{"formula": "tetragonal CdSc2Ni", "sg": "P4/mmm", "xc": "AM05", "electronic DOS in a window of about ±0.2 eV centered on the Fermi energy [states/eV per atom]": 0.725, "mean magnitude of the group velocity on the Fermi surface [10⁵ m/s]": 4.237}
{"formula": "D019 WCo3", "sg": "P6_3/mmc", "case": "(0001) biaxial strain, ε = +2.4%", "xc": "DFT-PBEsol", "electronic DOS in a window of about ±0.2 eV centered on the Fermi energy [states/eV per atom]": 0.765, "degree of spin polarisation around EF [%]": -10.17, "highest spin magnetic moment among all atomic sites [μB]": 0.315, "direction-averaged in-plane stress σip (positive for tension) [GPa]": 13.43}